According to r2SCAN, magnesium substituted on the Al sublattice at the symmetric (112)[1-10] tilt grain boundary in θ-CuAl2 (1.21 solute atoms per nm²) (remark: may include another fault beside the boundary; a lower structure may exist) has a shortest Mg-Cu distance of 2.64 Å, a shortest Mg-Al distance of 2.77 Å and an expansion normal to the boundary, relative to the clean one of 0.01 Å.